At the r²SCAN level, PdTe$_2$ (Pnnm, no. 58) (lattice fixed to that of NiTe$_2$) shows an average nearest-neighbor distance of 2.636 Å and a mean distance d$_{avg}$ of the 6 nearest atoms from the Pd site of 2.648 Å.
At the r²SCAN level, Ag$_3$CuAu$_2$Sn$_2$ (Amm2, no. 38) (lattice fixed to that of Ag$_3$CuNi$_2$Sn$_2$) shows an average nearest-neighbor distance of 2.759 Å and a mean distance d$_{avg}$ of the 12 nearest atoms from the Au site of 2.830 Å.
At the r²SCAN level, SrPdO$_3$ (C2/m, no. 12) ((010) in-plane biaxial strain of +2%, no out-of-plane cell relaxation) shows an average nearest-neighbor distance of 2.128 Å, a minimum first-shell distance around Pd of 2.003 Å and a maximum first-shell bond length around palladium of 2.039 Å.
At the r²SCAN level, Ca$_2$Co$_3$Cu (R$\bar{3}$m, no. 166) (lattice fixed to that of Ca$_2$Co$_3$Au) shows an average nearest-neighbor distance of 2.716 Å and a mean distance d$_{avg}$ of the 12 nearest atoms from the Cu site of 2.865 Å.
According to r²SCAN, Sc$_2$S (P$\bar{3}$m1, no. 164) (uniaxial ε_[1$\bar{1}$00] = +3.6%, ε$_⊥$ = 0) has an average nearest-neighbor distance of 2.571 Å, a minimum first-shell distance around S of 2.571 Å and a maximum first-shell bond length around sulfur of 2.609 Å.
At the r²SCAN level, NiCu$_3$Ag$_2$ (P$\bar{3}$m1, no. 164) (uniaxial ε_[0001] = +2%, ε$_⊥$ = 0) shows an average nearest-neighbor distance of 2.589 Å, a minimum first-shell distance around Ag of 2.691 Å and a maximum first-shell bond length around silver of 2.767 Å.
At the HSE06 level, Pb$_5$Se$_4$Te (C2/m, no. 12) (uniaxial ε_[001] = +1.5%, ε$_⊥$ = 0) shows an average nearest-neighbor distance of 3.092 Å, a minimum first-shell distance around Te of 3.211 Å and a maximum first-shell bond length around tellurium of 3.236 Å.
At the r²SCAN level, WP2 (C2/m) (+1.8% shear strain between [100] and [010]) shows an average nearest-neighbor distance of 2.380 Å, a minimum first-shell distance around P of 2.190 Å and a maximum first-shell bond length around phosphorus of 2.765 Å.
According to r²SCAN, LaSc$_2$NC$_2$ (P$\bar{3}$m1, no. 164) (lattice fixed to that of LaSc$_2$NO$_2$) has an average nearest-neighbor distance of 2.303 Å and a mean distance d$_{avg}$ of the 3 nearest atoms from the C site of 2.291 Å.
According to rVV10, CuAgS$_4$O$_{10}$ (P$\bar{1}$, no. 2) (lattice fixed to that of CuAgSe$_4$O$_{10}$) has an average nearest-neighbor distance of 1.611 Å and a mean distance d$_{avg}$ of the 3 nearest atoms from the S site of 1.593 Å.
According to r²SCAN, In$_3$BP$_4$ (Pmm2, no. 25) (lattice fixed to that of Ga$_3$BP$_4$) has an average nearest-neighbor distance of 2.147 Å and a mean distance d$_{avg}$ of the 4 nearest atoms from the In site of 2.388 Å.
At the r²SCAN level, HfCuAl (P4/nmm, no. 129) (lattice fixed to that of HfCuSn) shows an average nearest-neighbor distance of 2.683 Å and a mean distance d$_{avg}$ of the 9 nearest atoms from the Al site of 2.774 Å.